Calculated properties

According to r²SCAN on r²SCAN+rVV10 geometries, an unsupported 6-cation-layer ZrO2 (001) slab cleaved from the tetragonal P42/nmc phase (clean surfaces, biaxial strain ε = -3%, indices of the 3.6 × 3.6 × 5.2 Å bulk cell) (remark: not checked against measurements) has a surface energy (mean of both faces, relative to the equally strained crystal) of 1.30 J/m2, an E − E_bulk(monoclinic P21/c, unstrained) of 537.5 meV per cation, a ΔE_bulk of the parent crystal at the same strain vs. the strain-free m-phase (P21/c) of 209.7 meV per cation and an absolute electrostatic potential energy difference between the vacuum regions on either side of the slab of 0.00 eV. At the r²SCAN on r²SCAN+rVV10 geometries level, a free-standing (-111) slab of monoclinic (P21/c) HfO2 with 5 cation layers (bare slab subjected to a biaxial strain of -1.5%) (remark: not checked against measurements) shows a surface energy (mean of both faces, relative to the equally strained crystal) of 1.20 J/m2, an E − E_bulk(monoclinic P21/c, unstrained) of 348.0 meV per cation, a ΔE_bulk of the parent crystal at the same strain vs. the strain-free m-phase (P21/c) of 30.8 meV per cation and an absolute electrostatic potential energy difference between the vacuum regions on either side of the slab of 0.00 eV. At the r²SCAN on r²SCAN+rVV10 geometries level, an unsupported 5-cation-layer Hf0.5Zr0.5O2 (101) slab cleaved from the tetragonal P42/nmc phase (indices defined for lattice constants 3.6, 3.6, 5.2 Å, hafnium and zirconium occupying alternate planes, double-sided adsorption with 3 H2O per side in a 45 Å² cell) (remark: the same calculation in r2SCAN+rVV10 missed its lab check; it may have no barrier to the lower form; only metastable) shows a surface energy (mean of both faces, relative to the crystal and free H2O at 0 K) of -0.06 J/m2 and an energy of adsorption on the initially bare film, per H2O (negative when energetically favoured) of -1.250 eV.